TASK gives C on Si's site with added F near the interface of nitrided SiO2 on the polar faces of 4H-SiC (5.8 Å into the 4H-SiC from interface 1, the Si face, (0001), of 4H-SiC against nitrided SiO2) (remark: one site in one model; a metastable level in HSE06; the same calculation in HSE06 missed its lab check) an Et − Ev (+1/0), 4H-SiC of 1.83 eV and an Et − Ev (0/-1), 4H-SiC of 1.33 eV.